DFT results

Task: estimate the vdW-DF-cx result for ThNI in P4/nmm.
Answer: D_calc 8.13 g/cm^3 and energy relative to the most stable decomposition products -339 meV per atom

Q: What does r2SCAN+rVV10 give for NiCu2GeP4 in P1?
A: The D_calc is 5.10 g/cm^3, the energy relative to the most stable decomposition products is 58 meV per atom, the E_coh per atom is 4.12 eV per atom and the density of states at the Fermi level is 0.17 per eV per atom.

Q: What does r2SCAN give for monoclinic In7Si2 in C2/m?
A: The total magnetic moment per atom is 0.00 μB/atom.

Q: What does r2SCAN give for OsV2O6 in P-421m (no spin)?
A: The volume is 10.0 Å³ per atom.

Task: estimate the r2SCAN+rVV10 result for orthorhombic Ge2Te in Ama2.
Answer: heat of formation 0.01 eV per atom

Task: estimate the r2SCAN result for a (11-20)-oriented trigonal AlFeLiH6 surface in P312 (without spin polarization).
Answer: surface energy 0.17 J m-2

Task: estimate the r2SCAN+rVV10 result for monoclinic In5ScS4 in Pm.
Answer: heat of formation -0.86 eV per atom

Task: estimate the r2SCAN+rVV10 result for AgSiTe2 in P-1.
Answer: volume 30.7 Å³ per atom

Q: What does r2SCAN+rVV10 give for triclinic GaP3N6 in P-1?
A: The heat of formation is -0.55 eV per atom.

Task: estimate the r2SCAN result for monoclinic IrCrSi2 in P2_1.
Answer: heat of formation -0.41 eV per atom

Q: What does r2SCAN give for the (331) surface of ScNi2 in Fd-3m (no spin)?
A: The work function φ is 3.65 eV.

Task: estimate the HSE06 result for orthorhombic Bi2Ag3Cs3 in Cmcm.
Answer: calculated smallest direct gap 0.96 eV and bandgap calculated with spin–orbit coupling (SOC) 0.86 eV

Task: estimate the r2SCAN+rVV10 result for Tl2Sn2S3 in I213.
Answer: volume 30.9 Å³ per atom

Q: What does r2SCAN give for rhombohedral Os7Ti5Sb3 in R3m?
A: The volume is 16.1 Å³ per atom.

Q: What does r2SCAN+rVV10 give for rhombohedral BiIn2Au in R-3m?
A: The volume is 26.4 Å³ per atom.

Task: estimate the r2SCAN result for orthorhombic IrSiO4 in Cmcm.
Answer: heat of formation -1.70 eV per atom